Mo–ligand bond scission on Mo(111) (Mo((CH3)3CN)2* → Mo((CH3)3CN)* + (CH3)3CN*) by harmonic transition-state theory on rev-vdW-DF2 (remark: this method missed its lab check on barriers) → log10 of the forward rate constant in s⁻¹ (200 °C) 0.0, log10 of the forward rate constant in s⁻¹ (300 °C) 2.2, log10 of the forward rate constant in s⁻¹ (400 °C) 3.8, log10 of the backward rate constant in s⁻¹ (300 °C, per site at unit coverages) 7.5
bond-breaking step that turns adsorbed CH3CH2CH3 into adsorbed CH3CH2CH2 plus hydrogen adatom on Al/Ni-terminated NiAl(110) by harmonic transition-state theory on RPBE//rev-vdW-DF2 (remark: the reactant is unbound in this method, so this means little) → log10 of the forward rate constant in s⁻¹ (200 °C) -4.5, log10 of the forward rate constant in s⁻¹ (300 °C) -1.6, log10 of the forward rate constant in s⁻¹ (400 °C) 0.4
bond-breaking step that turns adsorbed C2H5 into adsorbed C2H4 plus hydrogen adatom on Co/Si-terminated CoSi(100) by harmonic transition-state theory on RPBE//rev-vdW-DF2 → log10 of the forward rate constant in s⁻¹ (200 °C) 5.9, log10 of the forward rate constant in s⁻¹ (300 °C) 7.2, log10 of the forward rate constant in s⁻¹ (400 °C) 8.1, log10 of the backward rate constant in s⁻¹ (300 °C, per site at unit coverages) 7.4
the reaction RuH2(PF3)4* → RuH(PF3)4* + H* on Ru/Si-terminated CsCl-type RuSi(110) by harmonic transition-state theory on optB88-vdW//rev-vdW-DF2 (remark: the same calculation in rev-vdW-DF2 missed its lab check on barriers) → log10 of the forward rate constant in s⁻¹ (200 °C) 9.8, log10 of the forward rate constant in s⁻¹ (300 °C) 10.4, log10 of the forward rate constant in s⁻¹ (400 °C) 10.7, log10 of the backward rate constant in s⁻¹ (300 °C, per site at unit coverages) 9.2, log10 of the reaction probability per collision from the gas (300 °C) -0.4